Compound, Symmetry, Method, Result
Au4Ga3, "I4/mmm, No. 139", PET-OMat-S (machine-learned potential), cell volume per atom 18 Å^3/atom
AlCrNiTi, "F-43m, No. 216", r²SCAN+rVV10, max. atomic spin moment ms 3.720 μ_B
Fe5Ir, "C2/m, No. 12", vdW-DF-C09, net magnetic moment μ 2.2 μB/atom
CdGa4Sb4Te, "R3m, No. 160", r²SCAN+D3(BJ)-ATM, heat of formation -0.3 eV per atom
GeIr3, "I4/mcm, No. 140", vdW-DF3-opt2, density of states within about 0.4 eV of the Fermi energy 0.651 states/eV per atom
ordered MgSb1.5As0.5, "C2, No. 5", HSE12s, cell volume per atom 29 Å^3/atom
La2Rh, "Fm-3m, No. 225", DFT-LDA, lowest Γ-point phonon frequency excluding acoustic modes (imaginary reported as negative) 83.91 cm^-1
Li2OsCl6, R-3, r²SCAN+rVV10, net magnetic moment μ 0.2 μB/atom